Calculations on Cs2La9S9 (I4/mmm) with r²SCAN yield a net magnetization of 0.07 μB/atom. Calculations on Cl3CoCs (Pm-3m) with r2SCAN+U+rVV10 yield a net magnetization of 0.00 μB/atom. Calculations on Cl2IO3Y3 (C2/m) with r2SCAN+rVV10 yield a net magnetization of 0.00 μB/atom. With PBE, we obtain for AuCs (P6_3/mmc) a net magnetization of 0.00 μB/atom. Calculations on Ba2MgTeO6 (Fm-3m) with PBE yield a net magnetization of 0.00 μB/atom. Calculations on BiCoO4 (Imma) with r2SCAN+U yield a net magnetization of 0.00 μB/atom. Calculations on Ca5Sn3 (P63/mcm) with r²SCAN yield a net magnetization of 0.00 μB/atom. Calculations on B4CoFeW4 (P4/m) with r²SCAN yield a net magnetization of 0.00 μB/atom. Calculations on BiCl6Lu (P2_1/m) with r2SCAN+rVV10 yield a net magnetization of 0.00 μB/atom. With r²SCAN, we obtain for HgNSc3 (Pm-3m) a net magnetization of 0.00 μB/atom. With PBE, we obtain for V3SiB4 (Pmmm) a net magnetization of 0.00 μB/atom. With r2SCAN+D3, we obtain for Cs5Sb2Sc3Te10 (C2/m) a net magnetization of 0.00 μB/atom. With r²SCAN, we obtain for MnSe2V (Fd-3m) a net magnetization of 0.00 μB/atom. With r2SCAN+U, we obtain for O6Pb2TiV (Pmm2) a net magnetization of 0.00 μB/atom. Calculations on Ba3MnO4 (R-3c) with r2SCAN+rVV10 yield a net magnetization of 0.00 μB/atom. Calculations on AsIrSc (Pnma) with r²SCAN yield a net magnetization of 0.00 μB/atom. With r²SCAN, we obtain for AcCu3O12Tc4 (Im-3) a net magnetization of 0.00 μB/atom. With r²SCAN, we obtain for CuRh2Se4 (Fd-3m) a net magnetization of 0.00 μB/atom. With r2SCAN+U, we obtain for Ba2Fe6O11 (C2/m) a net magnetization of 0.00 μB/atom. Calculations on Au2BaS2 (I4_1/amd) with r2SCAN+rVV10 yield a net magnetization of 0.00 μB/atom. With r2SCAN+rVV10, we obtain for MgRb2Se4Sn (I-42m) a net magnetization of 0.00 μB/atom. Calculations on Er3Pd2ZnAl3 (P-62m) with PBE (remark: 4f moments left out) yield a net magnetization of 0.00 μB/atom. With r²SCAN, we obtain for Ba(OH)2·H2O (Cm) a net magnetization of 0.00 μB/atom. With r²SCAN, we obtain for ISbSr2 (R-3m) a net magnetization of 0.00 μB/atom. Calculations on ClCs2Cu4F11 (Pnn2) with r²SCAN yield a net magnetization of 0.00 μB/atom. Calculations on (N2H4)(Se2Br2)2 (P-1) with r²SCAN yield a net magnetization of 0.00 μB/atom. Calculations on AsLiMnRu (Cmme) with r²SCAN yield a net magnetization of 0.82 μB/atom. Calculations on Cl5STlTm2 (P-1) with PBE (remark: 4f moments left out) yield a net magnetization of 0.00 μB/atom. Calculations on CCeN2W2 (C2/m) with PBE yield a net magnetization of 0.00 μB/atom. Calculations on B6Li7 (P-6m2) with PBE yield a net magnetization of 0.00 μB/atom. Calculations on BrNaO6Sr2 (C2/m) with r²SCAN yield a net magnetization of 0.00 μB/atom. Calculations on RbTaO3 (Pm-3m) with PBE yield a net magnetization of 0.00 μB/atom.